crystal, case, functional, remark, result
Nb_2 cluster on the clean InP(110) surface, "lowest-energy isomer located, incl. any surface reaction", r²SCAN+rVV10, "an atom lies within the surface; the lowest form lies wholly beneath the top layer; it reacts with the surface, and a lower structure may well be missing", shortest Nb-Nb internuclear distance in the cluster 3.00 Å; shortest bond length to surface P 2.40 Å; Σq_Bader over the cluster atoms 2.35 e; sum of the Hirshfeld spin moments of the cluster atoms 0.0 Bohr magnetons; adhesion energy relative to the free cluster frozen in its supported geometry (positive = bound) 10.32 eV
a 6-atom Nb cluster on bare rutile TiO2(110), lowest heaped or upright form, r²SCAN+rVV10, depends on the slab's thickness, shortest Nb-Nb internuclear distance in the cluster 2.15 Å; shortest bond length to surface O 2.03 Å; Σq_Bader over the cluster atoms 3.39 e; sum of the Hirshfeld spin moments of the cluster atoms 0.0 Bohr magnetons; adhesion energy relative to the free cluster frozen in its supported geometry (positive = bound) 14.12 eV
4-atom niobium nucleus on clean WC(0001) (W-terminated), energetically preferred 3D or upright adsorption geometry, r²SCAN+rVV10, -, shortest Nb-Nb internuclear distance in the cluster 2.39 Å; shortest bond length to surface W 2.74 Å; Σq_Bader over the cluster atoms 0.82 e; sum of the Hirshfeld spin moments of the cluster atoms 0.0 Bohr magnetons; adhesion energy relative to the free cluster frozen in its supported geometry (positive = bound) 13.68 eV
Nb_2 cluster on the clean GaN(10-10) surface, most stable horizontal arrangement, r²SCAN+rVV10, -, shortest Nb-Nb internuclear distance in the cluster 2.38 Å; shortest bond length to surface N 1.94 Å; Σq_Bader over the cluster atoms 1.34 e; sum of the Hirshfeld spin moments of the cluster atoms 0.0 Bohr magnetons; adhesion energy relative to the free cluster frozen in its supported geometry (positive = bound) 6.62 eV